Simulation summary

Q: What does DFT-LDA give for Ca8SCl15 [Cm, #8] (two solute atoms far from each other) (remark: doubtful: it includes the strain energy of another functional's geometry)?
A: The pairwise interaction energy ΔE_int (positive = repulsive) is -0.009 eV.

In the lab, PdP2 (C2/c) shows a band gap of 0.65 eV.
Task: estimate the hybrid DFT (HSE06) result for PdP2 [C2/c].
Answer: theoretical Eg 0.85 eV